Simulation summary

Q: What does ωB97M-V/SMD//B3LYP-D4 with 12 explicit outer waters give for the displacement of 2 H2O from aqueous [Sn(C3H2O4)(H2O)2] by C3H2O4²⁻ to form [Sn(C3H2O4)2]²⁻ (ligand, in any protonation state: malonate) (remark: this method missed its lab check; the method's mean absolute error on like measurements is 2.5 log units)?
A: The binding constant expressed as log10 K at 25 °C is 3.5 and the standard Gibbs energy of reaction (Δ_rG°) at 25 °C is -20.2 kJ mol⁻¹.